Ni₃P(101) (I-4) contact on Si₂N₂O(010) (Cmc2₁) by r2SCAN+rVV10 with HSE06 band edges (remark: this method failed a lab check: a barrier's change between two metals on one substrate) => electron injection barrier 4.18 eV, hole injection barrier 2.47 eV
HfSiO₄(101) (I4₁/amd) on top of AlGaAs₂(112) (P-4m2) [zincblende (110)] by r2SCAN+rVV10 => work of interfacial separation 0.67 J/m2, minimum interfacial distance 1.84 Å, dipole-induced potential shift at the interface -0.83 eV
a-Ba₀.₇Sc₀.₃O₁.₁₅/4H-SiC stack by dielectric-dependent PBE0 (remark: a learned potential made the glass) => computed gate dielectric bandgap 4.459 eV
SiGe(110) (F-43m) on top of KNdTe₂(10-14) (R-3m) by r2SCAN+rVV10 => work of interfacial separation 0.66 J/m2, minimum interfacial distance 2.64 Å, dipole-induced potential shift at the interface 0.92 eV
O replacing As at the interface between AlAs and the GaAs(001) substrate, incorporated dose: 1.56x10^14 at/cm2 by r²SCAN (remark: a nearly equal site gives another shift) => segregation energy E_seg from the GaAs interior -1.02 eV, segregation energy E_seg from the AlAs interior -0.03 eV, ΔE for solute transfer (bulk GaAs → bulk AlAs) -0.98 eV, change in band lineup (AlAs minus GaAs) 0.03 eV
LaP(100) (Fm-3m) on top of YF₃(010) (Pnma) by r2SCAN+rVV10 => work of interfacial separation 0.57 J/m2, minimum interfacial distance 2.54 Å, dipole-induced potential shift at the interface 0.22 eV
Ga(010) bonded to Mo-terminated tungsten carbide-type MoC(0001) by r2SCAN+rVV10 => work of separation (WoS) 3.13 J/m2, contact angle 0 deg, interlayer distance at the interface 2.09 Å
Co(0001) on Ta2O5(111) (B-type pentoxide structure) by r2SCAN+rVV10 with HSE06 band edges => electron injection barrier 1.15 eV
a-ZrO₂ with a largely disordered TiZr metal gate by r²SCAN (remark: a learned potential made the glass; this method failed its lab check) => effective work function 3.758 eV
Tl(10-10) (P6₃/mmc) on top of Rh₂O₃(010) (Pbcn) by r2SCAN+rVV10 => minimum interfacial distance 2.42 Å, dipole-induced potential shift at the interface -2.26 eV
InAs(100) (F-43m)/CdSnAs₂(100) (I-42d) heterojunction, lattice match 3 by HSE06 (remark: not checked against measurements) => valence band discontinuity ΔE_v (positive if higher in the film) -0.07 eV, conduction band discontinuity ΔE_c (positive if higher in the film) 0.03 eV
Ba₀.₅Sr₀.₅HfO₃/SrSnO₃ interface on a (001) SrSnO₃ substrate by a dielectric-dependent hybrid + spin-orbit coupling => valence band discontinuity ΔE_v (positive if higher in the first layer) 0.241 eV, computed band gap of the first layer 5.987 eV, computed band gap of the second layer 4.281 eV
NbAu₂(10-10) (P6/mmm) contact on SrMnO₃(111) (Pm-3m) by r2SCAN+rVV10 with HSE06 band edges (remark: this method failed a lab check: a barrier's change between two metals on one substrate) => electron injection barrier 0.28 eV, hole injection barrier 1.67 eV
a-ZrO₂ with an IrZr metal gate by r²SCAN (remark: a learned potential made the glass) => metal work function after separation from the dielectric 3.519 eV, work of separation with slabs frozen at the interface geometry 3.719 J/m2
interfacial arsenic impurity on silicon lattice sites, TiSi(001) on Si(111), incorporated dose: 1.95x10^14 at/cm2 by HSE06 (remark: an idealized interface; the same calculation in r2SCAN failed its lab check) => ΔΦ_Bn (doped − undoped) -0.12 eV
amorphous Zr0.9Zn0.1O1.9 on GaN by r2SCAN with hybrid band edges (remark: a learned potential made the glass) => valence band discontinuity ΔE_v (positive if higher in the semiconductor) 1.062 eV
BaSnF₆(01-12) (R-3) on top of HfO₂(110) (Fm-3m) by r2SCAN+rVV10 => work of interfacial separation 1.66 J/m2, minimum interfacial distance 1.95 Å, dipole-induced potential shift at the interface 0.83 eV
a-Zn₀.₉Ti₀.₁O₁.₁/single-layer MoS₂ stack by dielectric-dependent PBE0 (remark: a learned potential made the glass; this method failed its lab check) => computed gate dielectric bandgap 3.381 eV
Ni₂In–AlGaSb₂(001) interface by r2SCAN with HSE06 band edges (remark: this method failed its lab check) => electron injection barrier 0.43 eV, hole injection barrier 0.42 eV
Ni₃Ge(100) (Pm-3m) on top of TiP₂S₆(110) (Fdd2) by r2SCAN+rVV10 (remark: this method failed a lab check: work of separation) => work of interfacial separation 2.71 J/m2
AlGaN₂(100) (Pmc2₁) on top of TiAl(101) (P4/mmm) by r2SCAN+rVV10 (remark: an idealized interface; this method failed its lab check) => inverse areal capacitance of the interface with ions free to relax -0.5 m²/F, interface contribution to EOT (relaxed ions) -0.2 Å
ZrRu(111) (Pm-3m) contact on Te₂O₅(100) (P2₁) by r2SCAN+rVV10 with HSE06 band edges (remark: this method failed a lab check: a barrier's change between two metals on one substrate) => electron injection barrier -0.29 eV, hole injection barrier 3.62 eV
Fm-3m Mg2Si(111) on Fd-3m Si(111) by r2SCAN+rVV10 with HSE06 band edges => valence band discontinuity ΔE_v (positive if higher in the film) 0.12 eV, conduction band discontinuity ΔE_c (positive if higher in the film) -0.46 eV; vs experiment: Mg2Si on Si: Schottky barrier for electrons 0.52 eV (heavily doped n-type, annealed 300 C, contact resistivity versus doping)
ZrIr₃(111) (Pm-3m) on top of Te₂O₅(001) (P2₁) by r2SCAN+rVV10 (remark: this method failed a lab check: work of separation) => work of interfacial separation 1.99 J/m2